Computed values

Crystal, Space group, Method, Magnetic moment [μB per atom]
Mg7Ga8SnSe12S8, Pc, HSE06+D3, 0.00